TcRb2Br2I4 (space group C2/m), (001) surface, 18.9 Å film by r2SCAN+SOC (remark: doubtful: a label or description may not fit the structure that was computed) -> vacuum work function 5.29 eV
CsLaTe2 (space group P63/mmc), Bi substituting for Te, 6.25% Bi by PBE0 -> computed largest gap near EF 1.316 eV, computed occupied-unoccupied gap 0.000 eV, net μ_spin per cell 1 μ_B, maximum site-projected spin moment 0.343 μ_B
Zr2PdCo3Si4 (space group C222) by AM05 (remark: doubtful: it includes the strain energy of another functional's geometry) -> ΔHf -0.88 eV/atom
BiSnAuPd (space group P3m1), (11-20) surface, 6.4 Å film by PET-MAD-S 1.6 (machine-learned potential) -> surface formation energy 0.71 J/m²
RuMo8 (space group I4/mmm) by DFT (PBEsol) -> ΔHf 0.07 eV/atom
Zn5Au6Mg (space group Immm), (001) surface, 6.6 Å film by BEEF-vdW -> vacuum work function 4.80 eV
Y3Se2S2 (space group C2/m), (001) surface, 13.6 Å film by r2SCAN meta-GGA -> surface formation energy 0.52 J/m²
Al2Cu3Y (space group P6/mmm), neutral antisite aluminum on the copper sublattice, 54-atom cell, from the pure elements by HSE06 hybrid DFT (remark: doubtful: it includes the strain energy of another functional's geometry) -> defect formation enthalpy ΔHf -0.27 eV